Calculated properties

With LAK on r2SCAN geometries, we obtain for an O atom (bonded to 3 Ga; to 2 Ga without the defect; 3.59 Å from the defect) at an O vacancy holding one H (charge +1; as H on metal; the missing O was bonded to 2 Ga and 1 Zn; nearest metals Zn at 1.9 Å, Ga at 2.0 Å, Ga at 3.1 Å, Zn at 3.3 Å and Zn at 3.5 Å) in a-Ga-Zn-O (cation ratio Ga:Zn = 1:1) (remark: such values missed their lab check; a learned potential made the glass; the sign means little, as η is near 1) a quadrupole coupling C_Q of ¹⁷O of 5.16 MHz.